(0001) LaF3 surface, reaction LaI* + F* + SiI4(g) → LaI2* + SiFI3(g) at a top La atom (originally bonded to 9 F), 1.33 nm² cell / RPBE//r²SCAN+rVV10 (remark: not checked against measurements) / ΔE_uptake of the ligand -0.27 eV
cubic Mo3Al (Pm-3n), substitutional Al on the Mo sublattice paired with a single Mo vacancy / PBEsol + transition-state theory with r²SCAN vibrations (remark: the same calculation in r2SCAN missed its lab check on diffusion in compounds) / log10(D_defect / cm² s⁻¹) at 300 °C -30.0